zinc-blende ZnSe, Au_Zn center by hybrid DFT (HSE06) => dNN(Au–Se) at q = +1 2.48 Å, Au displacement from the ideal lattice site, charge state +1 0.20 Å, dNN(Au–Se) at q = 0 2.52 Å, Au displacement from the ideal lattice site, charge state 0 0.10 Å, dNN(Au–Se) at q = -1 2.47 Å, Au displacement from the ideal lattice site, charge state -1 0.37 Å
2H-WSe2 [No. 194], Au_i center by hybrid DFT (HSE06) => dNN(Au–Se) at q = +1 2.32 Å, dNN(Au–Se) at q = 0 2.64 Å, dNN(Au–Se) at q = -1 2.64 Å